First-principles data

Q: What does PBEsol give for the TiZrN2 (110) surface [P4/mmm] (6.6 Å slab)?
A: The E_surf is 1.5 J/m2.